Crystal; Symmetry; System; Theory; Unit-cell edge length c [Å]; Mass per unit volume [g/cm3]; Mean NN distance [Å]; Shortest Mg nearest-neighbour distance [Å]; Largest Mg–ligand distance in the first coordination shell [Å]; Lattice strain Δd/d0 of the (100) planes [%]
MgZnO₂; P-4m2, tetragonal; -2% biaxial strain in the (100) plane; DFT-PBEsol; 4.391; 4.370; 1.955; 1.949; 1.957; 1.841